According to r2SCAN+rVV10, a C atom (in a molecule with no bond to the surface; bonded to 3 H and C; one of 2 alike) of intact adsorbed HNEt2 on OH-terminated amorphous SiO2 (4.1 OH nm⁻²) (coverage 0.69 per nm²) (remark: one small patch, and a learned potential made the glass; the surface is metastable, as it has a lower form; at best metastable, as a reacted form is lower) has a length of the C–H bond of 1.09 angstrom, a r(C-C) of 1.52 angstrom and a height above the topmost non-hydrogen atom of the adsorbate-free surface of -0.8 angstrom.
At the r2SCAN+rVV10 level, a C atom (in C3H7O; bonded to H, O and 2 C) of reacted iPrOH (split into C3H7O (on Ti) and H (on Ti)) on bare Ti(0001) (coverage 0.84 per nm²) (remark: other products may be lower) shows a length of the C–H bond of 1.10 angstrom, a length of the C–O bond of 1.46 angstrom, a r(C-C) of 1.51 angstrom and a height above the topmost non-hydrogen atom of the adsorbate-free surface of 2.8 angstrom.
According to r2SCAN+rVV10, a surface C atom (bonded to H and 3 Si; level with the adsorbate-free surface's top heavy atom) beside reacted HCl (split into Cl (on Si) and H (on C)) on bare 4H-SiC(11-20) (coverage 0.93 per nm²) (remark: other products may be lower) has a length of the C–H bond of 1.09 angstrom, a shortest C–Si bond of 1.82 angstrom and a longest C–Si bond length of 1.98 angstrom.
At the r2SCAN+rVV10 level, a C atom (bonded to 3 H and C; one of 4 alike) of intact adsorbed Hf(NEtMe)4 on pristine Al(111) (coverage 0.69 per nm²) shows a length of the C–H bond of 1.09 angstrom, a r(C-C) of 1.52 angstrom and a height above the topmost non-hydrogen atom of the adsorbate-free surface of 4.2 angstrom.
According to r2SCAN+rVV10, a C atom (bonded to 3 H and N) of intact adsorbed MeNH2 on OH-terminated amorphous HfO2 (6.7 OH nm⁻²) (coverage 0.84 per nm²) (remark: one small patch, and a learned potential made the glass) has a length of the C–H bond of 1.09 angstrom, a length of the C–N bond of 1.47 angstrom and a height above the topmost non-hydrogen atom of the adsorbate-free surface of -1.1 angstrom.
At the r2SCAN+rVV10 level, a C atom (bonded to 2 H, C and Ga, and to Zr of the surface) of intact adsorbed GaEt3 on ZrO2(-111) (monoclinic, clean surface) (coverage 0.75 per nm²) shows a length of the C–H bond of 1.10 angstrom, a r(C-C) of 1.53 angstrom, a length of the C–Ga bond of 2.06 angstrom, a distance from adsorbate C to the bonded surface Zr atom of 2.86 angstrom and a height above the topmost non-hydrogen atom of the adsorbate-free surface of 1.9 angstrom.
At the r2SCAN+rVV10 level, a C atom (in C11H20O2; bonded to H and 2 C) of reacted 2,2,6,6-tetramethyl-3,5-heptanedione (enol) (inserted into a surface Si-N bond) on non-crystalline Si3N4 functionalized with NH2 at 4.3 groups/nm² and NH at 4.3 groups/nm² (coverage 0.43 per nm²) (remark: one small patch, and a learned potential made the glass; the surface is metastable, as it has a lower form; other products may be lower) shows a length of the C–H bond of 1.08 angstrom, a d_min(C–C) of 1.34 angstrom, a d_max(C–C) of 1.51 angstrom and a height above the topmost non-hydrogen atom of the adsorbate-free surface of 1.2 angstrom.
At the r2SCAN+rVV10 level, a C atom (in C2H5Ga; bonded to 2 H, C and Ga) of the adsorbed product of the step O-H* + O-GaEt2* → (O)2GaEt* + C2H6 (earlier: GaEt3 binds at O-H and loses Et as C2H6) on hydroxylated α-Al2O3(0001) termination with 15.3 μ-OH/nm² (coverage 0.73 per nm²) (remark: the product may have lower forms) shows a length of the C–H bond of 1.09 angstrom, a r(C-C) of 1.53 angstrom, a length of the C–Ga bond of 1.96 angstrom and a height above the topmost non-hydrogen atom of the adsorbate-free surface of 2.7 angstrom.
At the r2SCAN+rVV10 level, a C atom (bonded to 2 H, O and C) of intact adsorbed EtOH on fluorinated anatase TiO2(101), with 5.2 terminal F and 5.2 bridging F per nm² (coverage 0.86 per nm²) shows a length of the C–H bond of 1.09 angstrom, a length of the C–O bond of 1.46 angstrom, a r(C-C) of 1.51 angstrom and a height above the topmost non-hydrogen atom of the adsorbate-free surface of 1.3 angstrom.
According to r2SCAN+rVV10, a C atom (in C7H12HfNO; bonded to H, 2 C and Hf; one of 5 alike) of the adsorbed product of the step O-Hf(C5H5)(NMe2)2* + H2O → O-Hf(C5H5)(NMe2)(OH)* + HNMe2 (earlier: HfCp(NMe2)3 binds at O-H and loses NMe2 as HNMe2) on hydroxylated hexagonal La2O3(0001) (10.0 OH/nm²) (coverage 0.83 per nm²) (remark: one of several forms of this termination; the surface is metastable, as it has a lower form; the product may have lower forms) has a length of the C–H bond of 1.08 angstrom, a r(C-C) of 1.41 angstrom, a length of the C–Hf bond of 2.61 angstrom and a height above the topmost non-hydrogen atom of the adsorbate-free surface of 2.7 angstrom.
According to r2SCAN+rVV10, a C atom (in C6H5CoO; bonded to H, 2 C and Co; one of 5 alike) of the adsorbed product of the step CoCp(CO)2 → Co(C5H5)(CO)* + CO* on bare Pt(111) (coverage 0.94 per nm²) (remark: not fully relaxed in its magnetic state; the product may have lower forms) has a length of the C–H bond of 1.08 angstrom, a r(C-C) of 1.42 angstrom, a length of the C–Co bond of 2.07 angstrom and a height above the topmost non-hydrogen atom of the adsorbate-free surface of 3.4 angstrom.
At the r2SCAN+rVV10 level, a C atom (in CH2; bonded to 2 H, and to 3 Cu of the surface) of the adsorbed product of the step Me* → CH2* + H* (earlier: Me is adsorbed alone) on pristine Cu(111) (coverage 1.14 per nm²) (remark: the product may have lower forms) shows a length of the C–H bond of 1.10 angstrom, a distance from C to the nearest surface Cu atom of 1.97 angstrom, a longest C–Cu(surf) bond length of 2.03 angstrom and a height above the topmost non-hydrogen atom of the adsorbate-free surface of 1.4 angstrom.
According to r2SCAN+rVV10, a C atom (in a molecule with no bond to the surface; bonded to 3 H and O; 7.3 Å above the adsorbate-free surface's top heavy atom) of intact adsorbed Hf(OMe)4 on Ru(0001) with 1 ML of H in fcc sites (coverage 0.99 per nm²) has a length of the C–H bond of 1.09 angstrom and a length of the C–O bond of 1.39 angstrom.
At the r2SCAN+rVV10 level, a C atom (in CH3; bonded to 3 H, and to P of the surface) of reacted InMe3 (split into C2H6In (on In and P) and CH3 (on P)) on bare InP(110) (coverage 0.68 per nm²) (remark: other products may be lower) shows a length of the C–H bond of 1.09 angstrom, a distance from adsorbate C to the bonded surface P atom of 1.86 angstrom and a height above the topmost non-hydrogen atom of the adsorbate-free surface of 1.1 angstrom.
According to r2SCAN+rVV10, a C atom (in C2H6In; bonded to 3 H and In; C-In 2.14 Å) of the adsorbed product of the step O-H* + InMe3 → O-InMe2* + CH4 on hydroxylated bixbyite In2O3(111), with 3.4 bridging OH per nm² (coverage 0.56 per nm²) (remark: the product may have lower forms) has a length of the C–H bond of 1.09 angstrom and a height above the topmost non-hydrogen atom of the adsorbate-free surface of 2.2 angstrom.
According to r2SCAN+rVV10, a C atom (bonded to H and 2 O) of intact adsorbed HCOOH on fluorinated wurtzite ZnO(10-10), with 11.9 F per nm² (coverage 0.75 per nm²) (remark: the surface is metastable, as it has a lower form; at best metastable, as a reacted form is lower) has a length of the C–H bond of 1.09 angstrom, a shortest C–O bond of 1.23 angstrom, a longest C–O bond length of 1.29 angstrom and a height above the topmost non-hydrogen atom of the adsorbate-free surface of 0.9 angstrom.